Within DFT (r2SCAN), Zr5Fe2 [C2/c] is found to have a nearest neighbours (Zr–Fe) of 2.47 Å.

TlGdMnSe3 [Cmcm] was studied in r2SCAN+rVV10, where its nearest neighbours (Mn–Se) equals 2.48 Å, its nearest neighbours (Gd–Se) equals 2.89 Å and its nearest neighbours (Tl–Se) equals 3.35 Å.

Within r2SCAN+rVV10, K3Ce2YS6 [C2/m] is found to have a nearest neighbours (Y–S) of 2.78 Å, a nearest neighbours (Ce–S) of 2.86 Å and a nearest neighbours (K–S) of 3.18 Å.

Ba2Au7Ga2 [C2/m] was studied in DFT (r2SCAN), where its nearest neighbours (Au–Ga) equals 2.47 Å and its nearest neighbours (Ba–Au) equals 3.38 Å.